Simulation summary

## Q³ α-cristobalite SiO2(101) surface (4.9 SiOH nm⁻²), band of the Si-O stretch of OH bonded to Si (mixed with the motion of the slab's own bonds; one mode per cell) at the reacting site before the step O-HfCl3* + H2Se → O-HfCl2(SeH)* + HCl (earlier: HfCl4 binds at O-H and loses Cl as HCl), lateral cell size 1.6 nm²
r²SCAN+rVV10 results
remark: such values missed their lab check in r2SCAN+rVV10
harmonic wavenumber: 967 cm-1
harmonic wavenumber with D in place of H: 944 cm-1